DFT results

SiH<sub>3</sub>N(CH<sub>3</sub>)<sub>2</sub> adsorbate on Si-terminated CoSi<sub>2</sub>(111) bearing 9.0 Cl atoms nm⁻², 1.12 nm² cell
functional: r2SCAN+rVV10//rev-vdW-DF2
remark: the same calculation in rev-vdW-DF2 missed its lab check on clean surfaces; the surface itself rearranges; may include a further rebuilding of the surface
adsorption energy (negative if bound): -0.42 eV

Mo(CH<sub>2</sub>CHCHCH<sub>2</sub>)<sub>3</sub> on the (110) surface of molybdenum precovered with 11.4 hydrogen atoms per nm², 1.75 nm² cell
functional: r2SCAN+rVV10//rev-vdW-DF2
remark: the same calculation in rev-vdW-DF2 missed its lab check on clean surfaces
adsorption energy (negative if bound): -3.74 eV

N<sub>2</sub> on chd-precovered Ru(0001) (1.9 chd/nm²), 1.59 nm² cell, chd: 1,3-cyclohexadiene
functional: RPBE//rev-vdW-DF2
remark: the same calculation in rev-vdW-DF2 missed its lab check on clean surfaces
adsorption energy (negative if bound): -0.19 eV

MeCp-precovered Rh(211) (1.7 ligands/nm²) with adsorbed NH<sub>3</sub>, 1.78 nm² cell
functional: RPBE//rev-vdW-DF2
remark: the same calculation in rev-vdW-DF2 missed its lab check on clean surfaces; the layer has a lower arrangement that the search missed
adsorption energy (negative if bound): -0.54 eV

N(CH<sub>3</sub>)<sub>3</sub> on Al-terminated NiAl(100)
functional: RPBE//rev-vdW-DF2
remark: the same calculation in rev-vdW-DF2 missed its lab check
adsorption energy (negative if bound): -0.35 eV
formation energy (against CH4(g), NH3(g) and H2(g)): 2.82 eV